Calculated properties

We ran r2SCAN+D3(BJ)-ATM on the (11-20) surface of KNaPH (P3m1) (7.4 Å film) and found that its electron affinity (EA) is 1.97 eV.

When a (11$\bar{2}$0)-oriented film of ordered Hf$_{0.75}$Ti$_{0.25}$P (approx. thickness 7 Å, As instead of the outermost P) is calculated with HSE06, the workfunction is 4.08 eV.

We ran r²SCAN on Pd3PtS8 (C2/m) and found that its formation energy is -0.25 eV/atom.

We ran PBEsol+DMFT on the Co$_2$AlSi (110) surface (Fm$\bar{3}$m) (3.9 Å thin film) and found that its computed electronic band gap is 0.00 eV.

We ran r²SCAN on Tl at the In position (3-fold site) in indium(I) sulfide (In$_2$S) (R$\bar{3}$m) (1/16 substitution) and found that its energy of substitution is 0.12 eV.

When ordered FeSi$_{1.75}$Ge$_{0.25}$ (Imm2) is calculated with r²SCAN, the formation energy is 0.06 eV/atom.

When a neutral F vacancy (site 2 of 3) in CuGeF6 (P-1) (32-atom cell, from the pure elements) is calculated with r²SCAN, the E$_{form}$ is 3.79 eV.

When Br at the O position (site 3 of 3) in thortveitite-type indium disilicate (1/28 substitution) is calculated with GGA-PBEsol, the computed largest gap near E$_F$ is 2.444 eV and the computed E$_{LUMO}$ − E$_{HOMO}$ is 0.000 eV.